DFT results

formula, symmetry, case, functional, remark, mean outward NN displacement Δr around the defect [Å], largest displacement magnitude among host-lattice atoms [Å]
Al8Mn4Sc, "I4/mmm, tetragonal", "Al_{Mn}⁰ center, 26-atom cell", DFT-r2SCAN, -, 0.074, 0.107
Al2GaIn3P6, "Pm, monoclinic", "Ga_{In}⁰ center (site 2 of 3), 24-atom cell", DFT-r2SCAN, -, -0.142, 0.158
orthorhombic Sr2Si, "Pnma, orthorhombic", "V_{Sr}⁰ center (3-fold site), 24-atom cell", DFT-r2SCAN, -, 0.202, 0.362
SnZr2S6, "P-3m1, trigonal", "Sn_{S}⁰ center (site 2 of 3), 36-atom cell", r2SCAN+D3(BJ), -, 0.123, 0.832
GaNa3I4, "I4/mmm, tetragonal", "V_{Na}⁰ center (site 1 of 2), 32-atom cell", DFT-r2SCAN, -, 0.079, 0.186
Y8CTe3S3, R-3m, "neutral Te vacancy, 30-atom cell", DFT-r2SCAN, -, -0.103, 0.120
Ga2Sr5Sb, "Fmmm, orthorhombic", "V_{Sr}⁰ center (14-fold site), 32-atom cell", DFT-r2SCAN, -, -0.070, 0.268
NiIr9Ru2, "P4/mmm, tetragonal", "Ni_{Ru}⁰ center, 48-atom cell", DFT-r2SCAN, -, -0.003, 0.035
TlHSnF6, P1, "neutral Tl vacancy, 36-atom cell", DFT-PBEsol, -, 0.223, 1.125
Ge, "P4_2/mnm, tetragonal", "V_{Ge}⁰ center (site 1 of 2), 48-atom cell", DFT-r2SCAN, -, -0.142, 0.143
RhZn2Ga, P4/mmm, "neutral Ga vacancy, 32-atom cell", DFT-r2SCAN, -, -0.039, 0.122
ZnCu2AgSc4, "R-3m, rhombohedral", "Zn_{Ag}⁰ center, 32-atom cell", DFT-r2SCAN, -, -0.032, 0.033
RbAsO2, "Pbcm, orthorhombic", "V_{As}⁰ center, 32-atom cell", DFT-r2SCAN, -, -0.334, 1.756
VYN2, "P6_3/mmc, hexagonal", "v_{Y}⁰ center, 32-atom cell", DFT-r2SCAN, -, 0.059, 0.068
InY2La, "I-4m2, tetragonal", "V_{La}⁰ center, 36-atom cell", DFT-r2SCAN, -, -0.114, 0.450
La2PdCuGe2, P-6m2, "neutral Cu vacancy, 24-atom cell", DFT-r2SCAN, -, 0.102, 0.102
Ta5Nb6Pd, Immm, "neutral Nb vacancy (next to 1 Pd and 7 Ta), 24-atom cell", DFT-r2SCAN, -, -0.081, 0.166
Co3IrZr2, "R-3m, rhombohedral", "V_{Ir}⁰ center, 24-atom cell", DFT-PBEsol, -, -0.032, 0.049
Pt6MoMg, "P4/mmm, tetragonal", "Mo_{Pt}⁰ center (next to 4 Mg and 8 Pt), 32-atom cell", DFT-r2SCAN, -, -0.003, 0.100
Sn2AuNi2, "P3m1, trigonal", "Ni_{Au}⁰ center, 30-atom cell", DFT-r2SCAN, -, -0.080, 0.179
Nb2ZrHf3N6, "P-6m2, hexagonal", "V_{Hf}⁰ center (site 1 of 2), 48-atom cell", DFT-r2SCAN, -, 0.074, 0.081
Ga9Zn3Sr, "P-1, triclinic", "V_{Ga}⁰ center (12-fold site), 26-atom cell", DFT-r2SCAN, doubtful: a label or description may not fit the structure that was computed, -0.286, 2.718
CuAg5Au6, "Immm, orthorhombic", "V_{Au}⁰ center (next to 6 Ag, 4 Au and 2 Cu), 36-atom cell", DFT-r2SCAN, -, -0.049, 0.226
ZrHf3N4, "P-6m2, hexagonal", "V_{Hf}⁰ center (site 2 of 2), 32-atom cell", DFT-r2SCAN, -, 0.103, 0.103